* Y2O2S in Immm: Boltzmann equation in the hybrid HSE06 share of the lattice thermal conductivity that is tunnelling between modes at 300 K by the Boltzmann equation in HSE06 1.37 %, ratio of the best direction's lattice thermal conductivity to the worst's at 300 K by the Boltzmann equation in HSE06 2.45, lattice thermal conductivity in its worst direction at 300 K by the Boltzmann equation in HSE06 5.88 W/(m K), mean width of the phonons, as a share of their frequency, at 300 K by the Boltzmann equation in HSE06 1.82 %, mean lattice thermal conductivity in HSE06 at 300 K 10.9 W/(m K)
* AgGa2Si2AsP4 in P1: Boltzmann equation in the hybrid HSE06 share of the lattice thermal conductivity that is tunnelling between modes at 300 K by the Boltzmann equation in HSE06 0.47 %, ratio of the best direction's lattice thermal conductivity to the worst's at 300 K by the Boltzmann equation in HSE06 1.14, lattice thermal conductivity in its worst direction at 300 K by the Boltzmann equation in HSE06 11.69 W/(m K), mean width of the phonons, as a share of their frequency, at 300 K by the Boltzmann equation in HSE06 0.68 %, mean lattice thermal conductivity at 300 K by the Boltzmann equation in HSE06 12.55 W/(m K), mean lattice thermal conductivity in HSE06 at 300 K in grains of 50 nm 2.8 W/(m K)
* VS in P63/mmc: Boltzmann equation in the hybrid HSE06 share of the lattice thermal conductivity that is tunnelling between modes at 300 K by the Boltzmann equation in HSE06 1.00 %, mean width of the phonons, as a share of their frequency, at 300 K by the Boltzmann equation in HSE06 0.70 %
* CaCuPt2O6 in C2/m: Boltzmann equation in the hybrid HSE06 share of the lattice thermal conductivity that is tunnelling between modes at 300 K by the Boltzmann equation in HSE06 1.33 %, mean width of the phonons, as a share of their frequency, at 300 K by the Boltzmann equation in HSE06 1.21 %
* ScAlO3 in R3m: Boltzmann equation in the hybrid HSE06 share of the lattice thermal conductivity that is tunnelling between modes at 300 K by the Boltzmann equation in HSE06 1.30 %, ratio of the best direction's lattice thermal conductivity to the worst's at 300 K by the Boltzmann equation in HSE06 1.19, lattice thermal conductivity in its worst direction at 300 K by the Boltzmann equation in HSE06 19.40 W/(m K), mean width of the phonons, as a share of their frequency, at 300 K by the Boltzmann equation in HSE06 1.43 %, mean lattice thermal conductivity at 300 K by the Boltzmann equation in HSE06 21.80 W/(m K), mean lattice thermal conductivity in HSE06 at 300 K in grains of 20 nm 8 W/(m K)
* Rh2O3(II)-type Al2O3: Boltzmann equation in the hybrid HSE06 share of the lattice thermal conductivity that is tunnelling between modes at 300 K by the Boltzmann equation in HSE06 4.27 %, ratio of the best direction's lattice thermal conductivity to the worst's at 300 K by the Boltzmann equation in HSE06 1.20, lattice thermal conductivity in its worst direction at 300 K by the Boltzmann equation in HSE06 19.51 W/(m K), mean width of the phonons, as a share of their frequency, in HSE06 at 300 K 0.9 %, mean lattice thermal conductivity at 300 K by the Boltzmann equation in HSE06 20.86 W/(m K); vs experiment: Al2O3 (α, R-3c): thermal conductivity 30 W/(m K) (298 K)
* Ca5P8 in C2/m: Boltzmann equation in the hybrid HSE06 share of the lattice thermal conductivity that is tunnelling between modes at 300 K by the Boltzmann equation in HSE06 5.70 %, ratio of the best direction's lattice thermal conductivity to the worst's at 300 K by the Boltzmann equation in HSE06 1.31, lattice thermal conductivity in its worst direction at 300 K by the Boltzmann equation in HSE06 4.07 W/(m K), mean width of the phonons, as a share of their frequency, in HSE06 at 300 K 1.6 %, mean lattice thermal conductivity in HSE06 at 300 K 4.52 W/(m K)
* MgHfF6 in Fm-3m: Boltzmann equation in the hybrid HSE06 share of the lattice thermal conductivity that is tunnelling between modes at 300 K by the Boltzmann equation in HSE06 10.53 %, ratio of the best direction's lattice thermal conductivity to the worst's at 300 K by the Boltzmann equation in HSE06 1.00, lattice thermal conductivity in its worst direction at 300 K by the Boltzmann equation in HSE06 3.75 W/(m K), mean width of the phonons, as a share of their frequency, at 300 K by the Boltzmann equation in HSE06 4.85 %, mean lattice thermal conductivity in HSE06 at 300 K 3.8 W/(m K)
* Cs2BiSb in P212121: Boltzmann equation in the hybrid HSE06 share of the lattice thermal conductivity that is tunnelling between modes at 300 K by the Boltzmann equation in HSE06 36.85 %, ratio of the best direction's lattice thermal conductivity to the worst's at 300 K by the Boltzmann equation in HSE06 2.09, lattice thermal conductivity in its worst direction at 300 K by the Boltzmann equation in HSE06 0.13 W/(m K), mean width of the phonons, as a share of their frequency, at 300 K by the Boltzmann equation in HSE06 6.20 %, mean lattice thermal conductivity in HSE06 at 300 K 0.18 W/(m K)
* Hg2Ga4GeSiP8 in P2: Boltzmann equation in the hybrid HSE06 share of the lattice thermal conductivity that is tunnelling between modes at 300 K by the Boltzmann equation in HSE06 1.18 %, ratio of the best direction's lattice thermal conductivity to the worst's at 300 K by the Boltzmann equation in HSE06 1.40, lattice thermal conductivity in its worst direction at 300 K by the Boltzmann equation in HSE06 6.83 W/(m K), mean width of the phonons, as a share of their frequency, at 300 K by the Boltzmann equation in HSE06 0.65 %, mean lattice thermal conductivity at 300 K by the Boltzmann equation in HSE06 8.50 W/(m K), mean lattice thermal conductivity in HSE06 at 300 K in grains of 50 nm 3 W/(m K)
* BaHfN2 in P4/nmm: Boltzmann equation in the hybrid HSE06 share of the lattice thermal conductivity that is tunnelling between modes at 300 K by the Boltzmann equation in HSE06 3.10 %, ratio of the best direction's lattice thermal conductivity to the worst's at 300 K by the Boltzmann equation in HSE06 1.87, lattice thermal conductivity in HSE06 at 300 K in the worst direction 3.80 W/(m K), mean width of the phonons, as a share of their frequency, at 300 K by the Boltzmann equation in HSE06 1.75 %, mean lattice thermal conductivity at 300 K by the Boltzmann equation in HSE06 6.05 W/(m K)
* Pt2GeP2S in Pm: Boltzmann equation in the hybrid HSE06 share of the lattice thermal conductivity that is tunnelling between modes at 300 K by the Boltzmann equation in HSE06 0.04 %, ratio of the best direction's lattice thermal conductivity to the worst's at 300 K by the Boltzmann equation in HSE06 1.48, lattice thermal conductivity in its worst direction at 300 K by the Boltzmann equation in HSE06 47.66 W/(m K), mean width of the phonons, as a share of their frequency, at 300 K by the Boltzmann equation in HSE06 0.21 %, mean lattice thermal conductivity in HSE06 at 300 K 57.0 W/(m K)
* NiCo2(AsO4)2 in P21/c: Boltzmann equation in the hybrid HSE06 share of the lattice thermal conductivity that is tunnelling between modes at 300 K by the Boltzmann equation in HSE06 9.00 %, mean width of the phonons, as a share of their frequency, at 300 K by the Boltzmann equation in HSE06 2.40 %
* ilmenite-type ZnSnO3: Boltzmann equation in the hybrid HSE06 share of the lattice thermal conductivity that is tunnelling between modes at 300 K by the Boltzmann equation in HSE06 5.54 %, ratio of the best direction's lattice thermal conductivity to the worst's at 300 K by the Boltzmann equation in HSE06 1.43, lattice thermal conductivity in HSE06 at 300 K in the worst direction 5.10 W/(m K), mean width of the phonons, as a share of their frequency, at 300 K by the Boltzmann equation in HSE06 2.41 %, mean lattice thermal conductivity at 300 K by the Boltzmann equation in HSE06 6.52 W/(m K)
* Sc4C3 in I-43d: Boltzmann equation in the hybrid HSE06 share of the lattice thermal conductivity that is tunnelling between modes at 300 K by the Boltzmann equation in HSE06 6.43 %, ratio of the best direction's lattice thermal conductivity to the worst's at 300 K by the Boltzmann equation in HSE06 1.00, lattice thermal conductivity in its worst direction at 300 K by the Boltzmann equation in HSE06 11.79 W/(m K), mean width of the phonons, as a share of their frequency, at 300 K by the Boltzmann equation in HSE06 0.96 %, mean lattice thermal conductivity in HSE06 at 300 K 11.8 W/(m K)
* MgGeN2 in P41212: Boltzmann equation in the hybrid HSE06 share of the lattice thermal conductivity that is tunnelling between modes at 300 K by the Boltzmann equation in HSE06 0.50 %, ratio of the best direction's lattice thermal conductivity to the worst's at 300 K by the Boltzmann equation in HSE06 1.16, lattice thermal conductivity in HSE06 at 300 K in the worst direction 47.6 W/(m K), mean width of the phonons, as a share of their frequency, at 300 K by the Boltzmann equation in HSE06 0.52 %, mean lattice thermal conductivity at 300 K by the Boltzmann equation in HSE06 50.16 W/(m K)
* HgGaAlSiAs4 in P-421m: Boltzmann equation in the hybrid HSE06 share of the lattice thermal conductivity that is tunnelling between modes at 300 K by the Boltzmann equation in HSE06 1.46 %, mean width of the phonons, as a share of their frequency, at 300 K by the Boltzmann equation in HSE06 0.81 %, mean lattice thermal conductivity at 300 K by the Boltzmann equation in HSE06 7.56 W/(m K), mean lattice thermal conductivity in HSE06 at 300 K in grains of 50 nm 2.7 W/(m K)
* CaRh2O4 in Pnma: Boltzmann equation in the hybrid HSE06 share of the lattice thermal conductivity that is tunnelling between modes at 300 K by the Boltzmann equation in HSE06 2.05 %, ratio of the best direction's lattice thermal conductivity to the worst's at 300 K by the Boltzmann equation in HSE06 3.89, lattice thermal conductivity in HSE06 at 300 K in the worst direction 10.3 W/(m K), mean width of the phonons, as a share of their frequency, at 300 K by the Boltzmann equation in HSE06 0.78 %, mean lattice thermal conductivity at 300 K by the Boltzmann equation in HSE06 21.46 W/(m K)
* RaPbF6 in P21/c: Boltzmann equation in the hybrid HSE06 share of the lattice thermal conductivity that is tunnelling between modes at 300 K by the Boltzmann equation in HSE06 44.94 %, ratio of the best direction's lattice thermal conductivity to the worst's at 300 K by the Boltzmann equation in HSE06 1.52, lattice thermal conductivity in its worst direction at 300 K by the Boltzmann equation in HSE06 0.55 W/(m K), mean width of the phonons, as a share of their frequency, at 300 K by the Boltzmann equation in HSE06 7.05 %, mean lattice thermal conductivity in HSE06 at 300 K 0.69 W/(m K)
* VO in Cmcm: Boltzmann equation in the hybrid HSE06 share of the lattice thermal conductivity that is tunnelling between modes at 300 K by the Boltzmann equation in HSE06 1.00 %, mean width of the phonons, as a share of their frequency, at 300 K by the Boltzmann equation in HSE06 0.70 %
* CsCuPTeSe2 in P21/c: Boltzmann equation in the hybrid HSE06 share of the lattice thermal conductivity that is tunnelling between modes at 300 K by the Boltzmann equation in HSE06 31.00 %, ratio of the best direction's lattice thermal conductivity to the worst's at 300 K by the Boltzmann equation in HSE06 2.85, lattice thermal conductivity in its worst direction at 300 K by the Boltzmann equation in HSE06 0.20 W/(m K), mean width of the phonons, as a share of their frequency, at 300 K by the Boltzmann equation in HSE06 4.30 %, mean lattice thermal conductivity in HSE06 at 300 K 0.36 W/(m K)
* Sr6ZrO8 in Fm-3m: Boltzmann equation in the hybrid HSE06 share of the lattice thermal conductivity that is tunnelling between modes at 300 K by the Boltzmann equation in HSE06 8.18 %, ratio of the best direction's lattice thermal conductivity to the worst's at 300 K by the Boltzmann equation in HSE06 1.00, lattice thermal conductivity in its worst direction at 300 K by the Boltzmann equation in HSE06 4.46 W/(m K), mean width of the phonons, as a share of their frequency, at 300 K by the Boltzmann equation in HSE06 2.81 %, mean lattice thermal conductivity in HSE06 at 300 K 4.46 W/(m K)
* ordered MgSe0.5S0.5 in R-3m: Boltzmann equation in the hybrid HSE06 share of the lattice thermal conductivity that is tunnelling between modes at 300 K by the Boltzmann equation in HSE06 4.20 %, ratio of the best direction's lattice thermal conductivity to the worst's at 300 K by the Boltzmann equation in HSE06 1.01, lattice thermal conductivity in HSE06 at 300 K in the worst direction 5.00 W/(m K), mean width of the phonons, as a share of their frequency, at 300 K by the Boltzmann equation in HSE06 2.45 %, mean lattice thermal conductivity at 300 K by the Boltzmann equation in HSE06 5.05 W/(m K)
* GaCrF6 in Imma: Boltzmann equation in the hybrid HSE06 share of the lattice thermal conductivity that is tunnelling between modes at 300 K by the Boltzmann equation in HSE06 5.35 %, mean width of the phonons, as a share of their frequency, at 300 K by the Boltzmann equation in HSE06 1.67 %
* RuIr2ZnGa2Ge2 in Pnna: Boltzmann equation in the hybrid HSE06 share of the lattice thermal conductivity that is tunnelling between modes at 300 K by the Boltzmann equation in HSE06 17.85 %, mean width of the phonons, as a share of their frequency, in HSE06 at 300 K 2.2 %
* Ga2V3O8 in C2/c: Boltzmann equation in the hybrid HSE06 share of the lattice thermal conductivity that is tunnelling between modes at 300 K by the Boltzmann equation in HSE06 2.12 %, mean width of the phonons, as a share of their frequency, in HSE06 at 300 K 1.0 %
* Lu2MoO6 in C2/c: Boltzmann equation in the hybrid HSE06 share of the lattice thermal conductivity that is tunnelling between modes at 300 K by the Boltzmann equation in HSE06 24.00 %, ratio of the best direction's lattice thermal conductivity to the worst's at 300 K by the Boltzmann equation in HSE06 1.36, lattice thermal conductivity in its worst direction at 300 K by the Boltzmann equation in HSE06 2.04 W/(m K), mean width of the phonons, as a share of their frequency, in HSE06 at 300 K 2.8 %, mean lattice thermal conductivity in HSE06 at 300 K 2.33 W/(m K)
* AgNiCoO4 in Pnma: Boltzmann equation in the hybrid HSE06 share of the lattice thermal conductivity that is tunnelling between modes at 300 K by the Boltzmann equation in HSE06 4.00 %, mean width of the phonons, as a share of their frequency, in HSE06 at 300 K 2.0 %
* ZnTeO4 in P2/c: Boltzmann equation in the hybrid HSE06 share of the lattice thermal conductivity that is tunnelling between modes at 300 K by the Boltzmann equation in HSE06 6.48 %, ratio of the best direction's lattice thermal conductivity to the worst's at 300 K by the Boltzmann equation in HSE06 1.63, lattice thermal conductivity in its worst direction at 300 K by the Boltzmann equation in HSE06 3.67 W/(m K), mean width of the phonons, as a share of their frequency, at 300 K by the Boltzmann equation in HSE06 1.95 %, mean lattice thermal conductivity in HSE06 at 300 K 4.5 W/(m K)
* GaN in R3m: Boltzmann equation in the hybrid HSE06 share of the lattice thermal conductivity that is tunnelling between modes at 300 K by the Boltzmann equation in HSE06 0.13 %, ratio of the best direction's lattice thermal conductivity to the worst's at 300 K by the Boltzmann equation in HSE06 1.05, lattice thermal conductivity in its worst direction at 300 K by the Boltzmann equation in HSE06 184.78 W/(m K), mean width of the phonons, as a share of their frequency, at 300 K by the Boltzmann equation in HSE06 0.17 %, mean lattice thermal conductivity in HSE06 at 300 K 191.0 W/(m K); vs experiment: GaN (wurtzite, P63mc): thermal conductivity 2.25 W/(cm K), or 225 W/(m K) (300 K)
* CsCuPTe2Se in P21/c: Boltzmann equation in the hybrid HSE06 share of the lattice thermal conductivity that is tunnelling between modes at 300 K by the Boltzmann equation in HSE06 20.00 %, ratio of the best direction's lattice thermal conductivity to the worst's at 300 K by the Boltzmann equation in HSE06 3.71, lattice thermal conductivity in its worst direction at 300 K by the Boltzmann equation in HSE06 0.21 W/(m K), mean width of the phonons, as a share of their frequency, at 300 K by the Boltzmann equation in HSE06 4.00 %, mean lattice thermal conductivity in HSE06 at 300 K 0.46 W/(m K)
* LaY7O12 in C2/c: Boltzmann equation in the hybrid HSE06 share of the lattice thermal conductivity that is tunnelling between modes at 300 K by the Boltzmann equation in HSE06 8.00 %, ratio of the best direction's lattice thermal conductivity to the worst's at 300 K by the Boltzmann equation in HSE06 1.01, lattice thermal conductivity in HSE06 at 300 K in the worst direction 7.80 W/(m K), mean width of the phonons, as a share of their frequency, at 300 K by the Boltzmann equation in HSE06 1.60 %, mean lattice thermal conductivity at 300 K by the Boltzmann equation in HSE06 7.85 W/(m K)